Simulation summary

Calculations on BiAlRhO6 in P-31c with r²SCAN yield a mean on site force constant (Bi) of 250 N/m, a mean on site force constant (Al) of 264 N/m, a mean on site force constant (Rh) of 598 N/m and a mean on site force constant (O) of 206 N/m.
Calculations on monoclinic BaCu₂As₂O₈ in P2₁/c with r²SCAN yield a mean on site force constant (Ba) of 81 N/m, a mean on site force constant (Cu) of 196 N/m, a mean on site force constant (As) of 744 N/m and a mean on site force constant (O) of 251 N/m.
Calculations on antifluorite Rb₂Te in Fm3̄m with r2SCAN+rVV10 yield a mean on site force constant (Rb) of 24 N/m and a mean on site force constant (Te) of 39 N/m.
Calculations on Pd3In7 in Im-3m with r²SCAN yield a mean on site force constant (Pd) of 109 N/m and a mean on site force constant (In) of 80 N/m.